Calculated properties

Crystal & Space group & Case & Theory & Remark & Result \\
\hline
tantalum tungsten carbide (Ta$_{4}$WC$_{5}$) & C2/m, monoclinic & (100) surface, 4.5-Å-thick slab & DFT (r2SCAN) & doubtful & density of states within about 0.2 eV of the Fermi level 0.451 states/eV per atom \\
manganese gold carbide (Mn$_{2}$AuC) & R-3m, rhombohedral & (11-20) surface, 4.3-Å-thick slab & hybrid DFT (HSE06) & - & net moment 1.76 μB per atom \\